First-principles data

## Rb2ZrF6 (P-3m1), (01-11) surface, ending in 2 F over F, from the bulk band edges
DFT-r2SCAN results
EA: 1.71 eV

## BaSr$_{3}$Pd (#36)
r²SCAN+rVV10 results
E$_{exf}$ per unit area: 47.5 meV Å⁻²
energy of exfoliation: 295 meV atom⁻¹
single-layer work function Φ: 2.47 eV
layer height h from lowest to highest nucleus: 5.17 angstrom
bulk layer spacing d: 7.59 angstrom

## Mo(Se$_{1-x}$Te$_{x}$)$_{2}$ (x = 0.6335) (#194), randomly mixed alloy
DFT-HSE06 results
K-point conduction-band edge measured from the valence-band top: 1.45 eV

## Sr2ZnP2 (Cmc21), Sr vacancy, site 4a at 0 0.03 0
r²SCAN+rVV10 with HSE06 band edges results
E(2+/2-) - E$_{VBM}$: 0.25 eV
E$_{CBM}$ - E(2+/2-): 1.29 eV